{"compound": "Cl4Cr3InO4", "system": "sheet, biaxial in-plane strain ε = +1.5%", "method": "PBEsol", "remark": "doubtful", "CBM depth below vacuum [eV]": 4.7}
{"compound": "CdI2", "system": "sheet", "method": "LDA", "CBM depth below vacuum [eV]": 4.3}
{"compound": "ordered In0.5Ga0.5Se", "system": "sheet, uniaxial strain ε_xx = +1.6%, x ∥ shortest lattice vector", "method": "LDA", "remark": "doubtful", "CBM depth below vacuum [eV]": 4.4}
{"compound": "SeSn", "system": "sheet, biaxial in-plane strain ε = -1%", "method": "PBE", "CBM depth below vacuum [eV]": 3.4}